Simulation summary

compound & symmetry & system & theory & result \\
\hline
tetragonal Ni$_{4}$Au$_{3}$ & I4/mmm, No. 139 & - & PET-OMat-S (machine-learned potential) & bulk modulus K 162 GPa \\
PdSnSe3 & P21/m & sheet, 1 layer & DFT (LDA) & work function Φ 5.30 eV \\